DFT results

formula  symmetry  theory  remark  result  measured
rhombohedral O12Ru3Sr  R3c  hybrid DFT (HSE06)  -  magnitude of the largest Ru magnetic moment within atomic spheres 0.26 Bohr magnetons  -
orthorhombic O3TmV  -  hybrid DFT (HSE06)  4f moments left out  magnitude of the largest V magnetic moment within atomic spheres 1.48 Bohr magnetons  ordered moment = 1.2 μB (distorted perovskite, for V, 4.2 K, neutron diffraction)